amorphous InGaZnO4 of low density (4.75 g/cm³), O atom (bonded to 2 Ga and 1 Zn; 3.67 Å from the defect) at interstitial H (charge +1; as a hydroxyl; nearest metals Ga at 2.4 Å, In at 2.6 Å, Zn at 2.8 Å, Ga at 3.2 Å and Zn at 3.3 Å) by HSE06 on r²SCAN geometries (remark: such values missed their lab check; a learned potential made the glass) => quadrupole coupling C_Q of ¹⁷O -5.29 MHz